Task: estimate the r²SCAN+rVV10 result for NiRhAl2 (R3m).
Answer: formation energy -0.27 eV per atom

Q: What does rev-vdW-DF2 give for intermetallic CaIrAl3 (I4mm, no. 107)?
A: The density of states within about 0.2 eV of the Fermi level is 0.535 states/eV per atom.

Task: estimate the MACE-MPA-0 (machine-learned potential) result for MgSbS (Pmn21, no. 31).
Answer: shear modulus (Hill average) 14.91 GPa, Young's modulus (Hill average) 40.60 GPa, Poisson's ratio (Hill average) 0.362, longitudinal speed of sound in a polycrystal 4.024 km/s, transverse speed of sound in a polycrystal 1.872 km/s and elastic Debye temperature 220.1 K

Q: What does PET-OMat-S (machine-learned potential) give for TiAlSb (P4/nmm)?
A: The formation energy is -0.28 eV per atom.

Q: What does PBEsol give for palladium silicide (R-3m, no. 166)?
A: The lowest optical phonon at the zone centre (negative if imaginary) is 119.0 cm⁻¹, the resistivity from phonons at 300 K (in the basal plane) is 6.399 μΩ cm, the resistivity from phonons at 300 K (along c) is 8.157 μΩ cm, the electron-phonon coupling constant λ is 0.202 and the electrons' mean free path at 300 K is 19.22 nm.
Measurements on Pd2Si (Fe2P type, P-62m) find a resistivity of 18.9 μΩ cm (single crystal, in the basal plane, 298 K). Measurements on Pd2Si (P-62m) find a resistivity of 13.73 μΩ cm (single crystal, along c, 293 K).

Task: estimate the PBEsol result for SrCaOTe (P63mc, no. 186).
Answer: electron effective mass 0.33 electron masses

Q: What does r²SCAN give for CrFe4Cu (F-43m)?
A: The density is 7.183 g/cm³, the mean distance to the nearest neighbour is 2.532 Å, the lattice constant a is 6.792 Å and the mean distance from the Cu site to its 16 nearest neighbours is 2.848 Å.

Task: estimate the PET-MAD-S 1.6 (machine-learned potential) result for the silver scandium indium sulfide Ag2ScInS4 (I-4, no. 82).
Answer: formation energy -0.95 eV per atom

Task: estimate the MACE-MPA-0 (machine-learned potential) result for La2Co2NiPtAs4 (C222, no. 21).
Answer: elastic Debye temperature 241.8 K

Q: What does r²SCAN give for intermetallic ScAgZnAl (F-43m, no. 216) (on the lattice of ScCuZnAl)?
A: The mean distance to the nearest neighbour is 2.705 Å and the mean distance from the Ag site to its 8 nearest neighbours is 2.705 Å.

Q: What does rev-vdW-DF2 give for intermetallic Ca2PdSn (P4/mmm, no. 123) (remark: doubtful: it includes the strain energy of another functional's geometry)?
A: The formation energy is -0.70 eV per atom.

Task: estimate the WC result for Pb2TiSnO6 (P4mm).
Answer: electron effective mass 0.76 electron masses